Relaxed structures from a DFT study of Ge on Si's site next to O on C's site in SiC (P63mc)

They can include metastable forms and reference structures, such as a clean host or a free molecule. Learned potentials proposed many of the starting structures, and made any amorphous part.

A periodic cell (C199GeOSi199), relaxed in HSE06:
400
Lattice="15.3642 0 0 -7.6821 13.3058 0 0 0 20.1129" pbc="T T T"
Si -0.004 0.006 0.004
Si 3.071 0 0
Si 6.144 0 -0.002
Si 1.529 2.661 0.005
Si 4.605 2.662 -0.001
Si 3.068 5.323 0.001
Si 6.14 5.324 -0.001
Si 1.534 7.985 0
Si 4.605 7.985 0.001
Si 7.677 7.986 -0.001
Si -3.075 10.645 -0.001
Si -0.002 10.645 -0.001
Si 3.07 10.645 0
Si 6.142 10.647 0
Si 9.215 10.648 0
C -0.007 0.011 1.896
C 3.07 0 1.885
C 6.144 0 1.884
C 9.215 0 1.882
C 1.523 2.66 1.897
C 4.601 2.662 1.884
C 7.67 2.664 1.879
C 10.732 2.668 1.862
C 13.811 2.668 1.878
C -0.001 5.327 1.871
C 3.066 5.323 1.887
C 6.137 5.325 1.885
C 9.207 5.328 1.88
C 12.275 5.335 1.866
C -1.539 7.985 1.882
C 1.533 7.984 1.887
C 4.604 7.986 1.887
C 7.675 7.988 1.885
C 10.746 7.991 1.88
C -3.075 10.645 1.884
C -0.001 10.644 1.885
C 3.069 10.646 1.887
C 6.141 10.649 1.886
C 9.213 10.651 1.887
C 4.603 13.299 1.865
Si -0.021 1.785 2.527
Si 3.067 1.772 2.514
Si 6.137 1.774 2.511
Si 9.203 1.775 2.503
Si 12.258 1.766 2.465
Si 1.529 4.436 2.517
Si 4.602 4.435 2.515
Si 7.673 4.438 2.511
Si 10.743 4.44 2.5
Si -1.549 4.46 2.474
Si -3.082 7.107 2.504
Si -0.004 7.096 2.514
Si 3.068 7.097 2.517
Si 6.14 7.099 2.515
Si 9.211 7.102 2.511
Si -4.614 9.764 2.512
Si -1.538 9.758 2.514
Si 1.535 9.757 2.517
Si 4.606 9.76 2.516
Si 7.677 9.763 2.515
Si -6.15 12.425 2.518
Si -3.074 12.418 2.513
Si -0.002 12.418 2.513
Si 3.071 12.421 2.515
Si 6.14 12.423 2.514
C 12.23 1.763 4.328
C -1.561 4.479 4.347
C 3.065 1.767 4.4
C 6.134 1.771 4.402
C 9.192 1.773 4.392
C 1.528 4.431 4.409
C 4.601 4.433 4.407
C 7.671 4.437 4.403
C 10.739 4.442 4.394
C -3.086 7.116 4.394
C -0.004 7.088 4.409
C 3.07 7.094 4.409
C 6.14 7.099 4.407
C 9.21 7.104 4.403
C -4.614 9.769 4.403
C -1.534 9.755 4.405
C 1.54 9.755 4.41
C 4.609 9.761 4.408
C 7.679 9.765 4.407
C -6.151 12.433 4.409
C -3.069 12.415 4.404
C 0.003 12.416 4.405
C 3.08 12.426 4.413
C 6.144 12.428 4.408
C -0.059 1.808 4.458
Si 13.703 2.719 4.874
Si 9.22 0.002 5.025
Si 12.3 0.023 5.029
Si 15.356 0.009 5.042
Si 1.537 2.659 5.037
Si 4.602 2.658 5.029
Si 7.664 2.662 5.023
Si 10.716 2.664 5.003
Si -0.015 5.305 5.029
Si 3.065 5.318 5.032
Si 6.136 5.324 5.028
Si 9.203 5.33 5.023
Si 12.268 5.349 5.005
Si -1.538 7.98 5.026
Si 1.533 7.977 5.031
Si 4.605 7.985 5.029
Si 7.675 7.99 5.028
Si 10.745 7.996 5.023
Si -3.069 10.642 5.027
Si 0.003 10.642 5.028
Si -6.149 10.654 5.029
Si 3.076 10.65 5.03
Si 6.144 10.653 5.03
Si -4.603 13.302 5.029
Si -1.533 13.303 5.026
O 13.266 2.885 6.478
C 9.238 0.004 6.912
C 12.367 0.091 6.925
C 1.655 2.6 6.898
C 4.631 2.654 6.915
C 7.662 2.661 6.909
C 10.669 2.672 6.897
C -0.04 5.256 6.91
C 3.068 5.311 6.918
C 6.136 5.325 6.915
C 9.197 5.334 6.911
C 12.249 5.372 6.896
C -4.619 7.999 6.91
C -1.534 7.969 6.913
C 1.533 7.964 6.917
C 4.607 7.986 6.914
C 7.675 7.993 6.914
C -6.135 10.641 6.915
C -3.058 10.631 6.913
C 0.011 10.638 6.914
C 3.091 10.663 6.916
C 6.152 10.657 6.916
C -7.628 13.281 6.92
C -4.567 13.276 6.914
C -1.517 13.298 6.912
Si 1.598 0.854 7.543
Si 4.633 0.88 7.544
Si 7.694 0.887 7.541
Si 10.772 0.907 7.54
Si 6.144 3.548 7.543
Si 9.171 3.558 7.54
Si 12.141 3.622 7.463
Si -1.542 6.188 7.54
Si 1.512 6.166 7.544
Si 4.599 6.211 7.544
Si 7.667 6.219 7.541
Si 10.726 6.237 7.539
Si -3.067 8.861 7.541
Si 0.002 8.86 7.541
Si 3.074 8.872 7.543
Si 6.14 8.88 7.544
Si 9.215 8.876 7.543
Si -4.59 11.514 7.544
Si -1.525 11.524 7.542
Si 1.546 11.535 7.541
Si 7.698 11.523 7.549
Si 4.637 11.577 7.544
Si 13.987 0.94 7.629
Ge 0.005 3.326 7.634
Si 3.104 3.537 7.55
C 1.553 0.882 9.441
C 4.622 0.883 9.437
C 7.691 0.887 9.433
C 10.766 0.886 9.432
C 3.089 3.542 9.444
C 6.153 3.548 9.436
C 12.321 3.531 9.359
C 9.221 3.55 9.431
C -1.527 6.199 9.433
C 1.538 6.202 9.437
C 4.609 6.21 9.436
C 7.681 6.211 9.434
C 10.756 6.206 9.43
C -3.068 8.863 9.434
C 0.004 8.866 9.433
C 3.075 8.871 9.434
C 6.147 8.873 9.436
C 9.222 8.867 9.435
C -4.599 11.525 9.437
C -1.529 11.528 9.434
C 1.542 11.532 9.433
C 4.618 11.538 9.435
C 7.694 11.527 9.44
C 13.848 0.872 9.494
C 0.037 3.544 9.574
Si 10.767 2.658 10.035
Si -3.063 5.314 10.034
Si 9.227 -0.001 10.054
Si -1.519 2.654 10.083
Si 1.569 2.65 10.099
Si 4.621 2.657 10.062
Si 7.688 2.66 10.057
Si 0.012 5.324 10.084
Si 3.076 5.317 10.059
Si 6.146 5.322 10.056
Si 9.218 5.323 10.054
Si -4.605 7.98 10.056
Si -1.531 7.976 10.054
Si 1.54 7.979 10.053
Si 4.611 7.984 10.056
Si 7.683 7.985 10.056
Si -6.136 10.64 10.06
Si -3.064 10.638 10.057
Si 0.007 10.641 10.054
Si 3.079 10.646 10.053
Si 6.152 10.647 10.058
Si -7.658 13.295 10.078
Si -4.594 13.299 10.061
Si -1.526 13.302 10.056
Si 4.617 13.302 10.07
C 9.225 -0.001 11.94
C 4.617 2.657 11.948
C 7.687 2.66 11.942
C 10.764 2.664 11.927
C 3.076 5.32 11.946
C 6.147 5.322 11.943
C 9.22 5.322 11.94
C 12.295 5.313 11.927
C -4.606 7.981 11.941
C -1.532 7.98 11.941
C 1.54 7.981 11.942
C 4.612 7.983 11.943
C 7.684 7.984 11.942
C -6.139 10.642 11.946
C -3.066 10.64 11.943
C 0.006 10.642 11.941
C 3.078 10.644 11.941
C 6.15 10.645 11.944
C -4.599 13.301 11.948
C -1.529 13.303 11.943
C 1.556 2.65 11.975
C 13.822 2.66 11.963
C 0.003 5.329 11.965
C -7.669 13.302 11.959
C 4.611 13.304 11.953
Si 0.006 1.772 12.582
Si 3.087 1.766 12.588
Si 6.153 1.771 12.573
Si 9.225 1.775 12.563
Si 12.291 1.772 12.579
Si -1.534 4.436 12.578
Si 1.541 4.433 12.582
Si 4.613 4.432 12.573
Si 7.684 4.435 12.569
Si 10.758 4.434 12.564
Si -3.069 7.091 12.563
Si 0.004 7.099 12.58
Si 3.076 7.095 12.572
Si 6.148 7.096 12.571
Si 9.22 7.096 12.569
Si -4.604 9.755 12.572
Si -1.531 9.754 12.57
Si 1.542 9.755 12.569
Si 4.613 9.757 12.571
Si 7.686 9.757 12.572
Si -6.135 12.415 12.581
Si -3.064 12.414 12.573
Si 0.006 12.416 12.57
Si 3.076 12.416 12.574
Si 6.151 12.418 12.576
C 0.001 1.774 14.471
C 3.08 1.769 14.476
C 6.149 1.772 14.464
C 9.222 1.774 14.457
C 12.289 1.773 14.468
C -1.537 4.436 14.468
C 1.539 4.434 14.471
C 4.611 4.433 14.465
C 7.683 4.435 14.461
C 10.756 4.435 14.457
C -3.071 7.094 14.457
C 0.002 7.099 14.469
C 3.074 7.096 14.465
C 6.147 7.096 14.463
C 9.219 7.097 14.46
C -4.606 9.757 14.463
C -1.534 9.756 14.462
C 1.539 9.757 14.461
C 4.611 9.757 14.463
C 7.684 9.758 14.464
C -6.14 12.417 14.47
C -3.069 12.416 14.465
C 0.003 12.417 14.462
C 3.074 12.417 14.465
C 6.148 12.418 14.467
Si 0.003 -0.001 15.088
Si 9.22 0 15.081
Si 12.292 -0.001 15.085
Si -1.537 2.661 15.086
Si 1.54 2.659 15.089
Si 4.613 2.66 15.089
Si 7.684 2.661 15.081
Si 10.755 2.662 15.083
Si -3.073 5.322 15.083
Si 0.001 5.323 15.087
Si 3.075 5.322 15.087
Si 6.146 5.322 15.084
Si 9.219 5.323 15.079
Si -4.608 7.982 15.081
Si -1.536 7.983 15.083
Si 1.539 7.984 15.086
Si 4.61 7.983 15.085
Si 7.683 7.984 15.083
Si -6.143 10.643 15.087
Si -3.07 10.643 15.085
Si 0.002 10.643 15.083
Si 3.074 10.643 15.084
Si 6.148 10.644 15.085
Si -4.604 13.303 15.092
Si -1.533 13.304 15.085
C 0 0 16.973
C 3.073 -0.001 16.976
C 6.146 0 16.971
C 9.217 0 16.967
C 12.291 -0.001 16.97
C -1.538 2.662 16.971
C 1.536 2.66 16.974
C 4.609 2.661 16.974
C 7.68 2.661 16.967
C 10.752 2.663 16.967
C -0.001 5.323 16.972
C 3.073 5.322 16.973
C 6.144 5.323 16.97
C 9.216 5.324 16.965
C 12.288 5.324 16.968
C -4.611 7.985 16.967
C -1.538 7.984 16.969
C 1.537 7.985 16.971
C 4.609 7.984 16.971
C 7.681 7.985 16.969
C -6.146 10.645 16.973
C -3.073 10.644 16.971
C 0 10.644 16.969
C 3.072 10.644 16.969
C 6.146 10.645 16.971
Si 1.536 0.887 17.603
Si 4.609 0.887 17.601
Si 7.681 0.888 17.597
Si 10.753 0.887 17.594
Si 13.827 0.887 17.598
Si -0.001 3.548 17.598
Si 3.071 3.548 17.603
Si 6.144 3.549 17.598
Si 12.288 3.55 17.594
Si 9.214 3.551 17.593
Si -1.538 6.211 17.596
Si 1.537 6.211 17.598
Si 4.608 6.21 17.6
Si 7.68 6.211 17.596
Si 10.751 6.212 17.593
Si -3.074 8.871 17.598
Si -0.001 8.871 17.598
Si 3.072 8.871 17.6
Si 6.144 8.871 17.599
Si 9.217 8.872 17.598
Si -4.61 11.531 17.601
Si -1.537 11.531 17.599
Si 1.536 11.532 17.597
Si 4.608 11.53 17.596
Si 7.681 11.533 17.602
C 1.533 0.888 19.495
C 4.607 0.888 19.492
C 7.679 0.888 19.489
C 10.75 0.888 19.484
C 13.824 0.888 19.489
C -0.004 3.549 19.489
C 3.066 3.548 19.496
C 6.14 3.551 19.489
C 9.209 3.553 19.481
C 12.284 3.552 19.484
C -1.54 6.211 19.486
C 1.535 6.212 19.488
C 4.605 6.211 19.492
C 7.676 6.213 19.488
C 10.746 6.214 19.483
C -3.076 8.871 19.489
C -0.002 8.871 19.49
C 3.07 8.872 19.492
C 6.142 8.873 19.491
C 9.213 8.874 19.49
C -4.611 11.532 19.492
C -1.538 11.532 19.49
C 1.534 11.532 19.489
C 4.606 11.529 19.485
C 7.679 11.536 19.495
Si 9.216 0 20.109
Si 7.675 2.664 20.107
Si 10.743 2.666 20.095
Si 13.822 2.664 20.103
Si -0.001 5.326 20.103
Si 9.211 5.326 20.106
Si 12.281 5.329 20.098
Si -1.539 7.985 20.109
Si 10.749 7.987 20.108
Si 4.605 13.301 20.099

A periodic cell (C199GeOSi199, charge +2), relaxed in DD-r2SCAN (15.1% exact exchange):
400
Lattice="15.3472 0 0 -7.6736 13.2911 0 0 0 20.0951" pbc="T T T"
Si 7.673 7.975 -0.002
C 0 -0.001 1.883
C 3.07 -0.001 1.882
C 6.139 0 1.884
C 9.208 0 1.884
C 12.277 -0.001 1.882
C 1.536 2.658 1.884
C 4.605 2.659 1.882
C 7.673 2.659 1.883
C 10.741 2.659 1.882
C 13.811 2.658 1.884
C -3.071 5.317 1.883
C 0 5.318 1.884
C 3.07 5.317 1.883
C 6.139 5.317 1.883
C 9.208 5.317 1.883
C -4.605 7.975 1.883
C -1.536 7.976 1.882
C 1.535 7.976 1.882
C 4.604 7.975 1.883
C 7.673 7.975 1.883
C -6.139 10.633 1.883
C -3.07 10.633 1.883
C 0 10.633 1.884
C 3.069 10.633 1.883
C 6.139 10.633 1.883
Si 0 1.77 2.5
Si 3.074 1.769 2.5
Si 6.14 1.772 2.508
Si 9.206 1.772 2.508
Si 12.272 1.769 2.5
Si -1.537 4.432 2.5
Si 1.537 4.432 2.5
Si 4.606 4.431 2.507
Si 7.673 4.431 2.509
Si 10.741 4.431 2.507
Si -3.071 7.09 2.507
Si 0 7.095 2.5
Si 3.07 7.09 2.507
Si 6.139 7.089 2.509
Si 9.207 7.089 2.509
Si -4.604 9.747 2.509
Si -1.535 9.749 2.508
Si 1.535 9.749 2.508
Si 4.604 9.747 2.509
Si 7.673 9.746 2.509
Si -6.138 12.403 2.507
Si -3.068 12.404 2.508
Si 0 12.405 2.509
Si 3.068 12.404 2.508
Si 6.138 12.403 2.507
C 0 1.772 4.401
C 3.078 1.767 4.397
C 6.14 1.772 4.402
C 9.207 1.772 4.402
C 12.269 1.767 4.397
C -1.536 4.431 4.401
C 1.535 4.431 4.401
C 4.604 4.43 4.402
C 7.673 4.43 4.402
C 10.742 4.43 4.402
C -3.07 7.089 4.402
C 0 7.099 4.397
C 3.069 7.089 4.402
C 6.139 7.089 4.402
C 9.208 7.089 4.402
C -4.604 9.747 4.402
C -1.535 9.748 4.402
C 1.535 9.748 4.402
C 4.604 9.747 4.402
C 7.673 9.747 4.402
C -6.139 12.405 4.402
C -3.069 12.404 4.402
C 0 12.405 4.402
C 3.068 12.404 4.402
C 6.138 12.405 4.402
Si 6.14 0 5.02
Si 9.207 0 5.02
Si 1.549 2.65 4.978
Si 13.797 2.65 4.978
Si 4.612 2.659 5.017
Si 7.673 2.659 5.02
Si 10.735 2.659 5.017
Si 0 5.334 4.978
Si 3.076 5.32 5.014
Si 6.141 5.318 5.019
Si 9.206 5.318 5.019
Si 12.271 5.32 5.014
Si -1.54 7.981 5.017
Si 1.539 7.981 5.017
Si 4.607 7.976 5.019
Si 7.673 7.975 5.02
Si 10.74 7.976 5.019
Si -3.07 10.633 5.02
Si 0 10.634 5.02
Si 3.07 10.633 5.02
Si 6.139 10.63 5.019
Si 9.208 10.63 5.019
Si -4.601 13.284 5.017
Si 4.601 13.284 5.017
Si 7.673 13.284 5.014
C 0 0 6.908
C 6.139 0 6.907
C 9.207 0 6.907
C 1.593 2.625 6.897
C 13.754 2.625 6.897
C 4.612 2.658 6.908
C 7.673 2.658 6.907
C 10.735 2.658 6.908
C -3.07 5.317 6.908
C 3.07 5.317 6.908
C 6.139 5.317 6.907
C 9.208 5.317 6.907
C 0 5.384 6.897
C -4.605 7.975 6.907
C -1.538 7.982 6.908
C 1.538 7.982 6.908
C 4.604 7.975 6.907
C 7.673 7.975 6.907
C -6.139 10.633 6.907
C -3.07 10.633 6.907
C 0 10.634 6.907
C 3.069 10.633 6.907
C 6.138 10.633 6.907
C -4.6 13.285 6.908
C 4.599 13.285 6.908
Ge 0 3.545 7.331
Si 1.543 0.858 7.527
Si 4.609 0.883 7.534
Si 7.673 0.886 7.535
Si 10.737 0.883 7.534
Si 13.804 0.858 7.527
Si 6.145 3.546 7.533
Si 9.201 3.546 7.533
Si 3.098 3.551 7.527
Si 12.249 3.551 7.527
Si -1.555 6.224 7.527
Si 1.554 6.224 7.527
Si 4.611 6.207 7.534
Si 7.673 6.205 7.534
Si 10.735 6.207 7.534
Si -3.075 8.866 7.533
Si 0 8.867 7.534
Si 3.074 8.866 7.533
Si 6.14 8.86 7.534
Si 9.206 8.86 7.534
Si -4.603 11.512 7.533
Si -1.535 11.519 7.535
Si 1.534 11.519 7.535
Si 4.602 11.512 7.533
Si 7.673 11.511 7.534
C 1.515 0.907 9.423
C 4.601 0.888 9.426
C 7.673 0.887 9.426
C 10.745 0.888 9.426
C 13.832 0.907 9.423
C 6.133 3.546 9.425
C 9.213 3.546 9.425
C 3.042 3.551 9.423
C 12.305 3.551 9.423
C -1.527 6.176 9.423
C 1.526 6.176 9.423
C 4.602 6.201 9.426
C 7.673 6.203 9.426
C 10.745 6.201 9.426
C -3.069 8.855 9.425
C 0 8.858 9.426
C 3.068 8.855 9.425
C 6.138 8.861 9.426
C 9.208 8.861 9.426
C -4.609 11.523 9.425
C -1.536 11.519 9.426
C 1.535 11.519 9.426
C 4.608 11.523 9.425
C 7.673 11.522 9.426
O 0 3.545 9.568
Si 7.673 7.975 10.05
Si 0 10.637 10.049
Si -1.532 13.289 10.049
Si 1.531 13.289 10.049
Si 1.61 2.615 10.099
Si 13.736 2.615 10.099
Si 4.612 2.652 10.054
Si 7.673 2.656 10.05
Si 10.734 2.652 10.054
Si 3.08 5.323 10.06
Si 6.141 5.318 10.051
Si 9.205 5.318 10.051
Si 12.266 5.323 10.06
Si 0 5.404 10.099
Si -1.533 7.986 10.054
Si 1.533 7.986 10.054
Si 4.607 7.976 10.051
Si 10.74 7.976 10.051
Si -3.068 10.634 10.05
Si 3.067 10.634 10.05
Si 6.139 10.63 10.051
Si 9.208 10.63 10.051
Si -4.594 13.287 10.054
Si 4.594 13.287 10.054
Si 7.673 13.278 10.06
C 0 -0.001 11.934
C 3.067 0.002 11.931
C 6.138 0.001 11.931
C 9.209 0.001 11.931
C 12.28 0.002 11.931
C -1.525 2.664 11.932
C 1.524 2.664 11.932
C 4.602 2.66 11.931
C 7.673 2.659 11.931
C 10.745 2.66 11.931
C -3.071 5.317 11.934
C 0 5.305 11.932
C 3.07 5.317 11.934
C 6.139 5.317 11.931
C 9.208 5.317 11.931
C -4.605 7.975 11.931
C -1.535 7.972 11.931
C 1.534 7.972 11.931
C 4.604 7.975 11.931
C 7.673 7.975 11.931
C -6.14 10.633 11.931
C -3.071 10.633 11.931
C 0 10.632 11.931
C 3.07 10.633 11.931
C 6.139 10.633 11.931
Si 0 1.758 12.576
Si 3.082 1.765 12.571
Si 6.142 1.771 12.564
Si 9.205 1.771 12.564
Si 12.265 1.765 12.571
Si -1.547 4.438 12.576
Si 1.547 4.438 12.576
Si 4.61 4.432 12.567
Si 7.673 4.431 12.564
Si 10.736 4.432 12.567
Si -3.074 7.094 12.567
Si 0 7.103 12.571
Si 3.074 7.094 12.567
Si 6.14 7.09 12.564
Si 9.206 7.09 12.564
Si -4.605 9.747 12.564
Si 4.604 9.747 12.564
Si 7.673 9.745 12.564
Si -1.535 9.751 12.564
Si 1.535 9.751 12.564
Si -6.137 12.399 12.567
Si -3.067 12.403 12.564
Si 0 12.405 12.563
Si 3.066 12.403 12.564
Si 6.137 12.399 12.567
C 6.138 1.773 14.449
C 9.209 1.773 14.449
C -1.535 9.746 14.449
C 1.534 9.746 14.449
C -3.07 12.406 14.449
C 0 12.405 14.449
C 3.07 12.406 14.449
C 0 1.773 14.451
C 3.067 1.774 14.45
C 12.28 1.774 14.45
C -1.535 4.43 14.451
C 1.534 4.43 14.451
C 4.604 4.431 14.451
C 7.673 4.431 14.45
C 10.743 4.431 14.451
C -3.07 7.089 14.451
C 0 7.086 14.45
C 3.069 7.089 14.451
C 6.139 7.089 14.451
C 9.208 7.089 14.451
C -4.605 9.747 14.45
C 4.604 9.747 14.45
C 7.673 9.747 14.451
C -6.139 12.405 14.451
C 6.139 12.405 14.451
Si 6.139 0 15.074
Si 9.208 0 15.074
Si -1.536 2.658 15.079
Si 1.535 2.658 15.079
Si 4.606 2.66 15.075
Si 7.673 2.659 15.074
Si 10.74 2.66 15.075
Si 0 5.317 15.079
Si 3.073 5.319 15.077
Si 6.14 5.318 15.075
Si 9.206 5.318 15.075
Si 12.274 5.319 15.077
Si -1.537 7.976 15.075
Si 1.537 7.976 15.075
Si 4.606 7.976 15.075
Si 7.673 7.975 15.074
Si 10.741 7.976 15.075
Si -3.07 10.633 15.074
Si 0 10.634 15.074
Si 3.07 10.633 15.074
Si 6.139 10.631 15.075
Si 9.208 10.631 15.075
Si -4.604 13.289 15.075
Si 4.604 13.289 15.075
Si 7.673 13.287 15.077
C 0 0 16.956
C 3.069 0.001 16.955
C 6.139 0 16.955
C 9.208 0 16.955
C 12.277 0.001 16.955
C -1.535 2.659 16.956
C 1.534 2.659 16.956
C 4.604 2.658 16.955
C 7.673 2.658 16.955
C 10.743 2.658 16.955
C -3.07 5.317 16.956
C 0 5.316 16.956
C 3.069 5.317 16.956
C 6.139 5.317 16.956
C 9.208 5.317 16.956
C -4.604 7.975 16.956
C -1.535 7.975 16.955
C 1.534 7.975 16.955
C 4.604 7.975 16.956
C 7.673 7.975 16.956
C -6.139 10.633 16.956
C -3.07 10.633 16.955
C 0 10.633 16.955
C 3.069 10.633 16.955
C 6.139 10.633 16.956
Si 1.535 0.885 17.585
Si 4.605 0.886 17.584
Si 7.673 0.886 17.584
Si 10.742 0.886 17.584
Si 13.812 0.885 17.585
Si 0 3.545 17.586
Si 3.07 3.545 17.585
Si 6.139 3.545 17.584
Si 9.207 3.545 17.584
Si 12.276 3.545 17.585
Si -1.536 6.204 17.585
Si 1.535 6.204 17.585
Si 4.605 6.203 17.585
Si 7.673 6.203 17.585
Si 10.742 6.203 17.585
Si -3.07 8.861 17.584
Si 0 8.862 17.584
Si 3.07 8.861 17.584
Si 6.139 8.861 17.585
Si 9.208 8.861 17.585
Si -4.604 11.518 17.584
Si -1.535 11.519 17.584
Si 1.534 11.519 17.584
Si 4.604 11.518 17.584
Si 7.673 11.518 17.585
C 1.535 0.886 19.474
C 4.604 0.886 19.473
C 7.673 0.886 19.473
C 10.743 0.886 19.473
C 13.812 0.886 19.474
C 0 3.545 19.474
C 3.069 3.545 19.474
C 6.139 3.545 19.473
C 9.208 3.545 19.473
C 12.277 3.545 19.474
C -1.535 6.203 19.474
C 1.535 6.203 19.474
C 4.604 6.203 19.474
C 7.673 6.203 19.474
C 10.743 6.203 19.474
C -3.07 8.861 19.473
C 0 8.861 19.473
C 3.069 8.861 19.473
C 6.139 8.861 19.474
C 9.208 8.861 19.474
C -4.604 11.519 19.473
C -1.535 11.519 19.473
C 1.534 11.519 19.473
C 4.604 11.519 19.473
C 7.673 11.519 19.474
Si 0 -0.001 20.091
Si 3.07 -0.001 20.091
Si 6.139 0 20.093
Si 9.207 0 20.093
Si 12.276 -0.001 20.091
Si 1.535 2.658 20.09
Si 4.605 2.658 20.091
Si 7.673 2.658 20.093
Si 10.741 2.658 20.091
Si 13.811 2.658 20.09
Si -3.071 5.317 20.091
Si 0 5.318 20.09
Si 3.07 5.317 20.091
Si 6.139 5.317 20.093
Si 9.207 5.317 20.093
Si -4.605 7.975 20.093
Si -1.536 7.976 20.091
Si 1.535 7.976 20.091
Si 4.604 7.975 20.093
Si -6.139 10.633 20.093
Si -3.069 10.633 20.093
Si 0 10.634 20.093
Si 3.069 10.633 20.093
Si 6.138 10.633 20.093
